DFT results

reaction Co(Me-amd)* + H* → Co* + HMe-amd* on Co/Si-terminated CoSi(100), HMe-amd: N,N'-dimethylacetamidine, Me-amd: N,N'-dimethylacetamidinate / harmonic transition-state theory on optB88-vdW//rev-vdW-DF2 (remark: the same calculation in rev-vdW-DF2 missed its lab check on barriers; the saddle is only one stage's, and another may be higher; DFT didn't follow the whole path) / log10 of the forward rate constant in site⁻¹ s⁻¹ at 200 °C and unit coverages: -4.4 / log10 of the forward rate constant in site⁻¹ s⁻¹ at 300 °C and unit coverages: -1.3 / log10 of the forward rate constant in site⁻¹ s⁻¹ at 400 °C and unit coverages: 0.9 / log10 k_b (s⁻¹ per site, unit coverages) at 300 °C: 7.2
SiO2 on Si(001), O atom (bonded to 2 Si at 1.62 to 1.65 Å with an angle of 137°; 2.2 Å from the defect's centre; 1.9 Å into the amorphous SiO2 from the interface) at a Si dangling bond (backed by three O) with added Cl (charge 0; 2.9 Å into the amorphous SiO2 from the interface) in a stack / HSE06 ΔSCF (remark: atoms' shifts narrowly missed their lab check; one small model of the interface) / O 1s chemical shift relative to the same atom in the absence of the defect: 0.32 eV
the reaction CH2NH2* → CHNH2* + H* on Al/Sc-terminated Al3Sc(111) / r2SCAN+rVV10//rev-vdW-DF2 (remark: not checked against measurements) / ΔE of reaction with adsorbates at infinite separation: -0.27 eV
NbO⁻ formation through loss of neutral NH₂ in DEA to gaseous NbO(NH₂) / r2SCAN-D4//ωB97X-D3(BJ) (remark: not checked against measurements) / reaction threshold energy from thermochemistry at 0 K: 2.68 eV
low-density a-InGaZnO₄ model with ρ = 4.75 g·cm⁻³, Ga atom (bonded to 4 O; 3.81 Å from the defect) at interstitial H (charge -1; as H on metal; nearest metals Ga at 1.6 Å, In at 2.9 Å, Zn at 2.9 Å, In at 3.1 Å and Zn at 3.1 Å) / LAK on r2SCAN geometries (remark: such values missed their lab check; a learned potential made the glass; the structure isn't a minimum in HSE06; usually not the lowest form at this charge; includes a lasting rearrangement of the glass) / ⁷¹Ga NMR quadrupolar coupling parameter C_Q: -17.3 MHz
Ru(0001), with a full layer of H in fcc hollows versus methylated amorphous SiO2 (a model of SiOCH), with 2.8 Si-CH3 and 1.4 OH per nm², initial uptake of bis(ethylcyclopentadienyl)ruthenium after the inhibitor (dimethylamino)trimethylsilane (100 Pa; a full layer wherever it stays), precursor at 10 Pa / transition-state theory on rev-vdW-DF2//r2SCAN+rVV10 (no better than guessing on published processes) (remark: this method missed its lab check on sticking probabilities; first steps on ideal surfaces, not a film's selectivity; one patch of a glass that a learned potential made; the slab may have a lower form; this approach missed its lab check on selectivity; uptake on H-covered Ru may be too high) / log10 of the uptake rate on H-covered Ru over that on SiOCH (150 °C): 13.9 / log10 of the uptake rate on H-covered Ru over that on SiOCH (250 °C): 10.2 / log10 of the uptake rate on H-covered Ru over that on SiOCH (350 °C): 8.0
isolated neutral Fe–Te atom pair, lowest electronic state found, head-on collision, by centre-of-mass energy / scalar-relativistic r2SCAN (remark: not checked against measurements) / apsis of the collision at 1000 eV: 0.618 Å / apsis of the collision at 3000 eV: 0.4441 Å
diamond cubic Si (Fd-3m), B on Si's site next to interstitial Co, charge 0, spin 1, about C3v symmetry, nucleus: Si with 4 Si at 2.35 to 2.37 Å, 4.63 Å from the atom with the most spin, mean of 3 alike / DFT-HSE06 (remark: the isotropic part lacks core polarization) / A_iso(²⁹Si): -5.18 MHz / A_dip(²⁹Si) (A∥ = A_iso + 2A_dip): -0.67 MHz
F-43m GaAs host with silicon incorporated at 3.12% of the arsenic lattice positions (6.9×10²⁰ cm⁻³), periodic array of neutral dopants, at the undoped r2SCAN lattice / DFT-r2SCAN (remark: the same calculation in HSE06 missed its lab check) / spin-orbit correction to the optical mass of the rigid-band host at equal hole concentration: 23 %
calcium- and titanium-codoped wurtzite AlN, with 8.33% and 8.33% of cation sites occupied, respectively, (0001) film at -3% biaxial strain, one quasi-random Al40Ca4Ti4N48 cell / r2SCAN+rVV10 (remark: not checked against measurements) / longitudinal wave velocity along the c axis at constant electric displacement: 10.56 km/s
AlSb (No. 216), Cu on the Al site, charge -2, no free-carrier scattering, 1e20 defects/cm³ / r2SCAN + T-matrix and Boltzmann transport (remark: this method missed its lab check on dopants that give free carriers; the defect's scattering is probably a little low) / average phonon-defect scattering rate at 0.5 THz: 0.022 ns⁻¹ / average phonon-defect scattering rate at 1 THz: 0.60 ns⁻¹ / average phonon-defect scattering rate at 1.5 THz: 14 ns⁻¹ / average phonon-defect scattering rate at 2 THz: 42 ns⁻¹ / average phonon-defect scattering rate at 3 THz: 36 ns⁻¹
amorphous oxide with a metal composition of In:Ga:Zn = 2:2:1, O atom (bonded to 4 In; 4.00 Å from the defect) at interstitial H (charge -1; as a hydroxyl; nearest metals Zn at 2.4 Å, In at 2.7 Å, In at 2.8 Å, Ga at 2.9 Å and In at 3.1 Å) / DFT-r2SCAN (remark: not checked against measurements; a learned potential made the glass; metals trap two of the electrons, and in HSE06 such forms are almost never as stable as charge +1; without the cell's charged background, about 0.2 eV higher per unit of positive charge; with the core hole its sign may differ) / O 1s binding energy shift in the initial-state approximation, relative to the O mean in the pristine film: 0.22 eV / initial-state ΔBE(O 1s) vs. the same atom without the defect: -0.07 eV
gaseous WF5(NHMe), name: pentafluoro(methylamido)tungsten / r2SCAN-D4//ωB97X-D3(BJ) (remark: not checked against measurements; the ion is at best metastable) / adiabatic ionisation energy: 9.38 eV
wurtzite GaN, Co on the Ga site, in its lowest form at each charge / DD-r2SCAN (remark: not checked against measurements) / (-/0) thermodynamic transition level above the valence band edge: 1.73 eV / linear pressure coefficient of ε(0/-1) − E_VBM: 13 meV/GPa / shift per unit pressure of the (0/-1) trap depth measured from the conduction band edge, E_C − E_T: 25 meV/GPa
amorphous oxide of In and Zn in the atomic ratio 1:3, O atom (bonded to 3 In and 2 Zn; to 2 In and 2 Zn without the defect; 2.74 Å from the defect) at an O vacancy holding one H (charge +1; as H on metal; the missing O was bonded to 1 In and 3 Zn; nearest metals Zn at 1.7 Å, In at 2.1 Å, Zn at 2.2 Å, Zn at 2.5 Å and Zn at 3.1 Å) / LAK on r2SCAN geometries (remark: such values missed their lab check; a learned potential made the glass) / ¹⁷O QCC (C_Q): -2.46 MHz
β-Ga2O3 (C2/m), Ti on Ga's site, on the 4i site with 6 O neighbours at a mean 2.00 Å / DFT-r2SCAN (remark: this charge state isn't settled) / d_min(Ti–O), q = 0: 1.95 Å / Δr(Ti) from the lattice site, q = 0: 0.03 Å
2H-AlN, O at an interstitial site, charge -2, no free-carrier scattering, averaged over directions / r2SCAN + T-matrix and Boltzmann transport (remark: this method missed its lab check on dopants that give free carriers; the defect's scattering is probably a little low) / κ_lat(300 K) at a defect concentration of 1×10¹⁷ cm⁻³: 343 W/mK / lattice component of the thermal conductivity at 300 K with 1 × 10¹⁸ defects per cm³: 331 W/mK / κ_L at 300 K with 1 × 10¹⁹ defects/cm³: 260 W/mK / 300 K lattice thermal conductivity at a defect density of 1E20 cm-3: 118 W/mK / lattice thermal conductivity at 300 K for a defect concentration of 1 × 10²¹ cm⁻³: 35.9 W/mK
dried non-crystalline SiO₂ with strained, surface-exposed Si and free OH at an areal density of 1.4 nm⁻², surface Si atom (bonded to 3 O, and to Br of the adsorbate; 1.1 Å below the adsorbate-free surface's top heavy atom) beside reacted HfBr4 (split into Br3Hf (on O and Si) and Br (on Si)), coverage 0.69 per nm² / r2SCAN on r2SCAN+rVV10 geometries (remark: one small patch, and a learned potential made the glass; the surface is metastable, as it has a lower form; other products may be lower) / initial-state Bader charge of Si (no core hole): 3.11 e / Bader charge on Si in the core-hole state, including the charge of the hole: 2.98 e
amorphous In-Ga-Zn oxide (In:Ga:Zn = 1:1:4), O atom (bonded to 1 In and 3 Zn; 3.50 Å from the defect) at an O vacancy holding two H (charge +2; as one H on metal and a hydroxyl; the missing O was bonded to 2 Ga and 1 Zn; nearest metals Ga at 1.8 Å, Zn at 1.9 Å, Ga at 2.0 Å, Ga at 3.2 Å and Ga at 3.4 Å) / LAK on r2SCAN geometries (remark: such values missed their lab check; a learned potential made the glass) / ¹⁷O QCC (C_Q): 3.29 MHz
amorphous oxide of In and Ga in the atomic ratio 1:5, O atom (bonded to 3 Ga; 2.74 Å from the defect) at interstitial H (charge +1; as a hydroxyl; nearest metals Ga at 2.3 Å, Ga at 2.6 Å, Ga at 2.6 Å, Ga at 2.7 Å and Ga at 2.9 Å) / DFT-r2SCAN (remark: not checked against measurements; a learned potential made the glass; without the cell's charged background, about 0.2 eV higher per unit of positive charge; with the core hole its sign may differ) / O 1s binding energy shift in the initial-state approximation, relative to the O mean in the pristine film: 0.02 eV / initial-state ΔBE(O 1s) vs. the same atom without the defect: 0.00 eV
SiO2 on Si3N4, O atom (bonded to 2 Si at 1.65 to 1.67 Å with an angle of 140°; 2.4 Å from the defect's centre; 2.7 Å into the amorphous SiO2 from the interface) at an O vacancy (charge 0; 4.0 Å into the amorphous SiO2 from the interface) in a stack / PBEsol ΔSCF on HSE06 geometries (remark: atoms' shifts narrowly missed their lab check; one small model of the interface) / O 1s chemical shift relative to the same atom in the absence of the defect: -0.26 eV / ΔE_B^initial(O 1s) vs. the same atom without the defect: -0.05 eV / core-hole screening contribution to the O 1s shift with respect to the same atom in the absence of the defect: -0.21 eV
isolated neutral H–Li atom pair, lowest electronic state found, relative to the separate atoms / scalar-relativistic r2SCAN (remark: not checked against measurements) / V(r = 0.25 Å): 65.06 eV / V(r = 0.3 Å): 47.70 eV / V(r = 0.35 Å): 36.58 eV / V(r = 0.4 Å): 28.90 eV / V(r = 0.45 Å): 23.19 eV / V(r = 0.5 Å): 18.61 eV
O_i in a-In-Ga-O (In:Ga = 2:1), at a site where it rests at charge 0 as a peroxide ion, with O bonded to Ga at 2.07 Å, In at 2.31 Å, In at 2.55 Å, and O bonded to In at 2.14 Å, In at 2.19 Å / HISS (remark: a learned potential made the glass; not checked against measurements, and a related check on crystals missed; one site in one model) / (2-/0) thermodynamic transition level below the conduction band edge: 1.13 eV / (2-/0) thermodynamic transition level above the valence band edge: 2.27 eV
silicon vacancy (V_Si) in the vicinity of the Si(001)-HfO₂ interface, 1.7 Å into the Si from interface 1, the upper (001) face of Si against HfO2, at a site bonded to 4 Si / DFT-HSE06 (remark: one site in one model) / net magnetic moment (spin only) in charge state 0: 0.00 Bohr magnetons / shortest Si–Si internuclear distance across the vacancy with defect charge q = 0: 2.90 Å